r²SCAN+rVV10 with HSE06 band edges predicts that P-3c1 Mg4Nb2O9(0001) on F-43m CdTe(111)B has a valence offset (film less substrate) of -2.80 eV and a conduction offset (film less substrate) of 1.15 eV.
r²SCAN+rVV10 with HSE06 band edges predicts that cubic Rb2TeCl6(110)/cubic CdSe(110) has a valence offset (film less substrate) of -1.52 eV and a conduction offset (film less substrate) of 0.169 eV.
r²SCAN+rVV10 with HSE06 band edges gives trigonal Ba3MgNb2O9(0001)/tetragonal SnO2(101) a valence offset (film less substrate) of 1.60 eV and a conduction offset (film less substrate) of 3.00 eV.
r²SCAN+rVV10 with HSE06 band edges predicts that trigonal ZrS2(0001)/cubic Si(111) has a valence offset (film less substrate) of -0.687 eV and a conduction offset (film less substrate) of -0.132 eV.
r²SCAN+rVV10 with HSE06 band edges predicts that cubic BeTe(110)/tetragonal SrZnF4(001), lattice match 2 has a valence offset (film less substrate) of 5.29 eV and a conduction offset (film less substrate) of 0.0152 eV.
r²SCAN+rVV10 with HSE06 band edges predicts that cubic RbAu(110)/hexagonal WSe2(0001) has a valence offset (film less substrate) of 1.56 eV and a conduction offset (film less substrate) of 0.330 eV.
r²SCAN+rVV10 with HSE06 band edges gives tetragonal BaHI(001)/rhombohedral AgInO2(01-12) a valence offset (film less substrate) of -0.175 eV and a conduction offset (film less substrate) of 1.70 eV.
r²SCAN+rVV10 with HSE06 band edges predicts that tetragonal Cu2ZnSnSe4(001)/tetragonal In2S3(001) has a valence offset (film less substrate) of 1.47 eV and a conduction offset (film less substrate) of 0.306 eV.
r²SCAN+rVV10 with HSE06 band edges gives trigonal Mg3Sb2(0001)/hexagonal PbI2(0001) [4H polytype] a valence offset (film less substrate) of 2.91 eV and a conduction offset (film less substrate) of 1.23 eV.
r²SCAN+rVV10 with HSE06 band edges predicts that R-3 MnTiO3(01-12) on P63/mmc InGaO3(0001) has a valence offset (film less substrate) of 1.91 eV and a conduction offset (film less substrate) of 1.97 eV.
r²SCAN+rVV10 with HSE06 band edges predicts that monoclinic Lu2Si2O7(110)/cubic Ar(111) has a valence offset (film less substrate) of 2.73 eV and a conduction offset (film less substrate) of -0.961 eV.
r²SCAN+rVV10 with HSE06 band edges gives monoclinic BiSe2(100)/tetragonal BaWO4(001) a valence offset (film less substrate) of 3.26 eV and a conduction offset (film less substrate) of -2.01 eV.